MACE-MPA-0 (machine-learned potential) gives BeZn3Te4 (Cm) (Cm order with 42% unlike pairs) a volume of 28.0 Å³ per atom.
GGA-PBEsol gives SSeZn2 (P3m1, trigonal) (+2.4% biaxial strain in the (0001) plane, other dimensions held) a mean distance to the nearest neighbour of 2.389 Å, a shortest distance from Zn to its first shell of neighbours of 2.340 Å and a longest distance from Zn to its first shell of neighbours of 2.474 Å.
GGA-PBE gives the zirconium tungsten germanide ZrWGe4 (P2, monoclinic) (+0.5% biaxial strain in the (001) plane) a volume of 16.9 Å³ per atom.
GGA-PBEsol predicts that yttrium niobate (YNbO4) (P21, monoclinic) (at 6 GPa) has a lattice constant a of 5.085 Å, a lattice constant b of 5.153 Å, a lattice constant c of 5.198 Å, a density of 6.043 g/cm³, a mean distance to the nearest neighbour of 2.028 Å and a shortest distance from O to its first shell of neighbours of 1.981 Å. In experiments on YNbO4 (C2/c) at ambient pressure, the density is 5.52 g/cm³.